{"formula": "(0001)-oriented wurtzite Al₀.₆₇Sc₀.₃₃N between shorted (110)-oriented tungsten electrodes", "case": "8 cation planes thick, ordered alloy with zigzag chains of the rarer cation, bcc W strained to fit the film, abrupt single-domain model, with 1/3 N removed for each outermost cation at its top interface, polarized away from the top interface, planes counted from the interface that the polarization points away from", "xc": "r2SCAN+rVV10", "remark": "not checked against measurements", "out-of-plane polar cation-anion offset in cation plane 8 [Å]": 0.55}
{"formula": "ferroelectric Pca2_1 Hf₀.₅Zr₀.₅O₂(001) film sandwiched between O-terminated RuO₂(100) electrodes under short-circuit conditions", "case": "8 cation planes thick, ordered alloy, rutile RuO2 strained to fit the film, abrupt single-domain model, polarization counted from cubic fluorite, with 1 O added for each outermost cation at its top interface, polarized toward the top interface, planes counted from the interface that the polarization points away from", "xc": "r2SCAN+rVV10", "remark": "not checked against measurements", "out-of-plane polar cation-anion offset in cation plane 8 [Å]": 0.36}